When Ta2Ir2GaSb (I-42d) is calculated with DFT (r2SCAN), the electron–LO-phonon coupling constant α_e is 0.248, the binding energy of the electron polaron is 6.9 meV, the electron polaron effective mass is 0.34 m₀, the hole Fröhlich parameter α_h is 0.322, the binding energy of the hole polaron is 9.0 meV and the polaron effective mass m_p* (holes) is 0.58 m₀. When trigonal barium calcium selenide (BaCa2Se3) (P-3m1) is calculated with r²SCAN+rVV10 and r²SCAN, the electron–LO-phonon coupling constant α_e is 1.62, the binding energy of the electron polaron is 47 meV, the electron polaron effective mass is 0.58 m₀, the hole Fröhlich parameter α_h is 1.78, the binding energy of the hole polaron is 51 meV and the polaron effective mass m_p* (holes) is 0.74 m₀. We ran r²SCAN+rVV10 and r²SCAN on MgCd7Te8 (F-43m) and found that its electron–LO-phonon coupling constant α_e is 0.336, its binding energy of the electron polaron is 7.2 meV, its electron polaron effective mass is 0.11 m₀, its hole Fröhlich parameter α_h is 0.796, its binding energy of the hole polaron is 17 meV and its polaron effective mass m_p* (holes) is 0.75 m₀. We ran DFT (r2SCAN) on Bi2NbO5F (Pca21) and found that its electron–LO-phonon coupling constant α_e is 2.64, its binding energy of the electron polaron is 159 meV, its electron polaron effective mass is 1.7 m₀ and its mean polar LO phonon energy is 61 meV.